gaseous CoCl2(C2H4), name: dichloro(ethylene)cobalt / binary-encounter-Bethe (BEB) theory on Hartree-Fock orbitals with an ωB97M-V threshold (remark: not checked against measurements; Hartree-Fock's electronic state may differ from DFT's) / ⟨σ_ion v⟩ for Maxwellian electrons at kT_e = 2 eV 2.6e-16 m³/s / ⟨σ_ion v⟩ for Maxwellian electrons at kT_e = 3 eV 2.4e-15 m³/s / ⟨σ_ion v⟩ for Maxwellian electrons at kT_e = 5 eV 1.7e-14 m³/s / ⟨σ_ion v⟩ for Maxwellian electrons at kT_e = 10 eV 9.3e-14 m³/s